| Compound | Symmetry | Case | Theory | Result | experimental value |
|---|---|---|---|---|---|
| Au1 Ba2 Cu1 | - | (11-20)-oriented film, about 9 Å thick, with Li for the outermost Au | GGA-PBEsol | average nearest-neighbor distance ⟨d$_{NN}$⟩ 2.877 Å; height difference Δz between the highest and lowest atoms 7.681 Å; first-neighbor distance from a substitutional site to the film's host atoms 2.542 Å | - |
| monoclinic Cd1 S1 | #8 | - | GGA-PBEsol | hole effective mass m$_h$* harmonically averaged over directions 0.287 m_0 | Cd1 S1 (wurtzite, zincblende): hole mass 0.8 m_e (300 K) |